DFT results

| formula | system | functional | remark | result |
|---|---|---|---|---|
| amorphous Si4O5N2 | one CO molecule, at one cell's lowest site, centred 2.68 Å from the nearest atom of the undisturbed glass, closest contact C to O 2.64 Å, at rest | r²SCAN+rVV10 | a learned potential made the glass; for the intact gas, which may also react with the glass | highest harmonic vibrational wavenumber of the guest in the rigid glass 2190 cm-1; 2nd highest harmonic frequency from the guest-only partial Hessian 210 cm-1; ω_harm of the guest (3rd highest mode, fixed host) 170 cm-1; guest harm. vib. freq. (4th highest, glass fixed) 170 cm-1; guest harm. vib. freq. (5th highest, glass fixed) 130 cm-1; guest harm. vib. freq. (6th highest, glass fixed) 70 cm-1 |
| Cl-terminated Si(001)-(2×1) | reaction C (second layer) + Si (top layer) → C (top layer) + Si (second layer) (direct exchange between the top two layers; the two bonded atoms swap places directly, with no adatom or vacancy to help), surface cell area 2.36 nm² | r²SCAN+rVV10 | not checked against measurements | ΔE‡ 3.16 eV; reverse reaction barrier measured from an intermediate 1.92 eV |